Simulation summary

clean Mo(110), (tert-butylimido)tris(dimethylamido)tantalum adsorbed on a full inhibitor layer of aniline (bound by aniline → C6H6N* + ½ H2; 2.6 per nm²), less one molecule per cell,, surface cell area 1.54 nm²
functional: optB88-vdW//r2SCAN+rVV10
remark: not checked against measurements; its electronic state is in doubt
E_ads of the molecule (negative = bound): -1.24 eV